Simulation summary

* BeGeSb₂ (space group No. 122): RPBE (remark: +0.95 eV on another face) adsorption energy of H less that of OH by RPBE 0.32 eV
* TlBC₄N₄ (space group No. 88): HSE06 computed least direct gap 6.26 eV, computed band gap with spin-orbit coupling 5.94 eV
* FePt₅ (131) surface (space group No. 65): RPBE adsorption energy of H by RPBE -0.35 eV
* MgHg₁₅Cd₁₆O₃₂ (space group No. 12): r2SCANh volume 15.1 Å³ per atom